Simulation summary

r2SCAN+rVV10 gives TlIBr3 (P-1) a calculated minimum direct energy gap of 0.93 eV and a calculated band-gap energy (incl. SOC) of 0.58 eV. HSE gives BaPbCr2O8 (C2/m) a calculated minimum direct energy gap of 3.54 eV, a calculated band-gap energy (incl. SOC) of 3.26 eV and a calculated E_g^dir (with SOC) of 3.44 eV. HSE gives Ag3Ga3SiSe8 (P-4) a calculated minimum direct energy gap of 2.10 eV and a calculated band-gap energy (incl. SOC) of 2.05 eV. HSE gives K3YSb2O6 (P-3m1) a calculated minimum direct energy gap of 4.32 eV, a calculated band-gap energy (incl. SOC) of 3.86 eV and a calculated E_g^dir (with SOC) of 4.25 eV.